Simulation summary

Compound	Case	Method	Shortest Si-Cu distance from the solute [Å]	Bader charge of the Si solute [e]	Voronoi volume of the Si solute [Å³]
grain-boundary Si in fcc Cu (Σ9 asymmetric tilt, planes (111)/(-1-15), axis [1-10])	most stable site, one solute atom per 1.00 nm²	DFT-r2SCAN	2.39	0.16	10.8